First-principles data

near-interfacial H_i defect in an a-Hf0.5Zr0.5O2/a-SiO2 stack (distance to interface 1 = 1.3 Å, in a-SiO2, CN(O) = 1 at q = +1, CN(Si) = 1 at q = -1) was studied in r2SCAN (remark: one site in one model; a metastable level in HSE06; the H stays a proton, with its electrons on the stack's own atoms; its depth differs with its charge; the same calculation in HSE06 missed its lab check), where its E(0/-1) − EV, with EV of amorphous Hf0.5Zr0.5O2 equals 1.56 eV.